First-principles data

DFT-r2SCAN run on Zn7S2Se5 in #160 finished: calculated band gap = 1.74 eV